formula & method & d$_{min}$(Ir_ads-Ir_surf) [angstrom] & minimum adsorbate–surface C–Ir distance [angstrom] & longest intra-adsorbate C-C bond length [angstrom] & r$_{max}$(Ir–C), adsorbate-internal bonds [angstrom] \\
\hline
Ir(cyclo[CCH2CH2CHCHCH2CH2CH])(MeCp) adsorbed on Ir(111) & rev-vdW-DF2 & 2.54 & 2.03 & 1.55 & 2.23 \\